First-principles data

We ran DFT-r2SCAN on a C vacancy complexed with an O-on-C substitution (VC–OC) in 3C-carborundum [F-43m, No. 216] (most stable configuration of each charge state) (remark: not checked against measurements) and found that its relaxation volume ΔV_rel of the 0 charge state is -1.3 Å³, its lowest (most negative or least positive) strain derivative of the formation energy among defect orientations, (001) biaxial tension, q = 0 is -52 meV/%, its maximum dE_f/dε over defect orientations for biaxial tensile strain in the (001) plane, charge state 0 is 64 meV/%, its minimum ∂E_form/∂ε over orientations, uniaxial tension along [110] with lateral relaxation, charge state 0 is -106 meV/% and its rate of change of the formation energy with uniaxial-stress tensile strain along [110], q = 0, highest value over orientations is 173 meV/%.

When Ti on Hf's site next to interstitial H in monoclinic HfO2 [P21/c] (in its lowest form at each charge) is calculated with DD-r2SCAN (remark: not checked against measurements), the relaxation volume ΔV_rel of the 0 charge state is -2.1 Å³.